Calculated properties

1. Mn₁₃Ge₂ (P3̄m1): r2SCAN density 6.46 g/cm³, energy above competing phases 42 meV/atom, cohesive energy 3.36 eV/atom, states at Fermi level 0.68 per eV per atom
2. A-type La₂O₃, interstitial Fe atom: the study of a defect (r²SCAN, against HSE06's band edges) defect's formation energy in mid-gap, under the growth that favours it 2.92 eV, interstitial's formation energy in mid-gap, from its element 2.92 eV
3. brownmillerite Sr2In2O5 (Ima2): a search for surface states (r²SCAN) (remark: may differ on a face or cut of like energy) calculated reach of empty surface states into the gap 0.02 eV, calculated reach of filled surface states into the gap 0.00 eV, calculated part of the gap that surface states fill 0.02 eV
4. orthorhombic perovskite BaTiO₃, interstitial Li atom: the study of a defect (r²SCAN, against HSE06's band edges, with one trapped carrier's self-interaction removed) defect's formation energy in mid-gap, under the growth that favours it -0.15 eV, interstitial's formation energy in mid-gap, from its element -0.56 eV
5. HgGa₄Sb₄Te (R3m): HSE06 complexity factor of the holes in HSE06 1.0, hole mass in HSE06, in the lightest direction 0.17 mₑ, hole mass in HSE06, in the heaviest direction 0.69 mₑ, least vertical distance from the holes' band to the next, near its edge, in HSE06 0.09 eV, assured complexity factor of the holes in HSE06 1.0, assured density-of-states mass of the holes in HSE06 0.22 mₑ
6. RbNi₅As₃ (Cmcm): r2SCAN magnetic moment 0.0 μB/atom
7. Ga27As25N2 (P1), neutral Ga vacancy: r2SCAN change of the net moment by a vacancy 0.33 μB
8. Mg2PtAl (P63/mmc): r²SCAN+rVV10 formation energy -0.7 eV/atom